## orthorhombic ruthenium gallium boride (Ru₂GaB) in Cmcm, #63
r²SCAN results
absolute value of the nuclear quadrupole coupling constant of gallium: 3.68 MHz
highest ν_NQR(Ga): 2.10 MHz
zz component of the B electric-field-gradient tensor in its principal axis system: -0.38 ×10²¹ V/m²
EFG asymmetry parameter η at the B site: 0.34
absolute value of the nuclear quadrupole coupling constant of boron: 0.373 MHz
highest ν_NQR(B): 0.190 MHz